Calculated properties

crystal; case; functional; remark; energy of the transition structure minus the summed energies of a lone neutral dangling bond, a gas-phase H2 molecule and a hole at the Si0.75Ge0.25 VB maximum [eV]; final-state energy minus the summed energies of the lone neutral dangling bond, gas-phase H2 and a hole at the Si0.75Ge0.25 valence band edge [eV]
Ge dangling bond bonded to two Si atoms and one Ge atom near the interface between SiO2 and fully relaxed Si0.75Ge0.25(001); 1.4 Å into the Si0.75Ge0.25 from interface 1, total charge +1, reaction: Ge-H + H on an anion → bare Ge + H2; hybrid DFT (HSE06); "one path at one site in one model; this method missed its lab check"; 0.39; 0.05